Computed values

Crystal	Space group	System	Functional	Remark	Result
half-Heusler LiCdP	F-43m	-	PET-OMAD-S (machine-learned potential)	-	longitudinal sound velocity vl (polycrystalline) 4.873 km/s; polycrystalline shear wave velocity 2.834 km/s; Debye temperature (elastic) 354.9 K
KCe2FeO6	R-3	-	PBEsol+SOC	doubtful: the run may have ended in a false, metastable or unconverged electronic or spin state	net spin moment 0.1 μB/atom
YGa4ScN6	P3m1, No. 156	-	DFT-PBEsol	-	directional harmonic mean hole mass ⟨1/mh*⟩⁻¹ 0.604 m_e
Ba3Mg5Ge4	P-43m, No. 215	-	PET-OMAD-S (machine-learned potential)	-	enthalpy of formation -0.3 eV/atom
Ti2MoAu	Ama2	-	DFT-r2SCAN	-	volume 16 Å³/atom
Cr2InGaO6	Pm, No. 6	constrained to the Mo2InGaO6 lattice	BEEF-vdW	-	N(E) within ~0.2 eV of EF 0.349 states/eV per atom; degree of spin polarisation around EF 75.67 %; largest single-site spin moment (m_max) 2.976 Bohr magnetons
Ti4GeC2Sb	P-6m2, No. 187	-	optB88-vdW	-	enthalpy of formation -0.8 eV/atom
IrCuAl2	P4/mmm, No. 123	-	DFT (LDA)	without LO-TO splitting	top zone-centre optical mode 406 cm-1